Computed values

[rev-vdW-DF2] the reaction AlH2(acac)* → AlH2* + acac* on Al-terminated θ-CuAl2(001), acac: acetylacetonate (remark: DFT didn't follow the whole path): transition-state Al–O bond length for the bond being broken = 1.79 Å, rigid-slab imaginary frequency at the first-order saddle point, given as a positive number = 48 cm⁻¹, Bader charge on the adsorbate in the transition state (net) = -2.20 e, zero-point energy correction to the forward activation energy = -0.04 eV
[rev-vdW-DF2] AlO* → Al* + O* on Al-terminated RuAl(100): transition-state Al–O bond length for the bond being broken = 3.44 Å, rigid-slab imaginary frequency at the first-order saddle point, given as a positive number = 87 cm⁻¹, Bader charge on the adsorbate in the transition state (net) = -1.63 e, zero-point energy correction to the forward activation energy = -0.01 eV
[rev-vdW-DF2] dissociation of Al(acac)* into Al* and acac* on Rh(211), acac: acetylacetonate: transition-state Al–O bond length for the bond being broken = 2.43 Å, rigid-slab imaginary frequency at the first-order saddle point, given as a positive number = 65 cm⁻¹, Bader charge on the adsorbate in the transition state (net) = 0.86 e, zero-point energy correction to the forward activation energy = -0.02 eV
[rev-vdW-DF2] splitting of surface-bound AlH2(acac) into AlH2* and acac* at Mo(110), acac: acetylacetonate (remark: DFT didn't follow the whole path): transition-state Al–O bond length for the bond being broken = 2.98 Å, rigid-slab imaginary frequency at the first-order saddle point, given as a positive number = 69 cm⁻¹, Bader charge on the adsorbate in the transition state (net) = -1.50 e, zero-point energy correction to the forward activation energy = -0.02 eV
[rev-vdW-DF2] the reaction Al(CH3O)(CH3)2* → Al(CH3)2* + CH3O* on Al-terminated Al3Ta(110): transition-state Al–O bond length for the bond being broken = 2.64 Å, rigid-slab imaginary frequency at the first-order saddle point, given as a positive number = 152 cm⁻¹, Bader charge on the adsorbate in the transition state (net) = -1.10 e, zero-point energy correction to the forward activation energy = -0.02 eV
[rev-vdW-DF2] the reaction Al(dmap)Cl* → AlCl* + dmap* on Al/Ni-terminated NiAl(110), dmap: 1-dimethylamino-2-propoxide (remark: DFT didn't follow the whole path): transition-state Al–O bond length for the bond being broken = 2.98 Å, rigid-slab imaginary frequency at the first-order saddle point, given as a positive number = 90 cm⁻¹, Bader charge on the adsorbate in the transition state (net) = -0.42 e, zero-point energy correction to the forward activation energy = -0.04 eV
[rev-vdW-DF2] reaction Al(dmap)(CH3)* → Al(CH3)* + dmap* on Ni(111), dmap: 1-dimethylamino-2-propoxide: transition-state Al–O bond length for the bond being broken = 2.51 Å, rigid-slab imaginary frequency at the first-order saddle point, given as a positive number = 116 cm⁻¹, Bader charge on the adsorbate in the transition state (net) = 0.59 e, zero-point energy correction to the forward activation energy = -0.04 eV
[rev-vdW-DF2] the reaction Al(acac)(CH3)* → Al(CH3)* + acac* on Al/Rh-terminated RhAl(110), acac: acetylacetonate: transition-state Al–O bond length for the bond being broken = 2.58 Å, rigid-slab imaginary frequency at the first-order saddle point, given as a positive number = 157 cm⁻¹, Bader charge on the adsorbate in the transition state (net) = 0.05 e, zero-point energy correction to the forward activation energy = -0.04 eV
[rev-vdW-DF2] splitting of surface-bound AlO into adsorbed aluminum and oxygen atoms on Ru(0001): transition-state Al–O bond length for the bond being broken = 2.34 Å, rigid-slab imaginary frequency at the first-order saddle point, given as a positive number = 157 cm⁻¹, Bader charge on the adsorbate in the transition state (net) = 0.08 e, zero-point energy correction to the forward activation energy = -0.01 eV
[rev-vdW-DF2] the reaction Al(CH3CH(CH3)O)(N(CH3)2)2* → Al(N(CH3)2)2* + CH3CH(CH3)O* on Al-terminated γ-TiAl(110): transition-state Al–O bond length for the bond being broken = 2.97 Å, rigid-slab imaginary frequency at the first-order saddle point, given as a positive number = 138 cm⁻¹, Bader charge on the adsorbate in the transition state (net) = -1.66 e, zero-point energy correction to the forward activation energy = -0.05 eV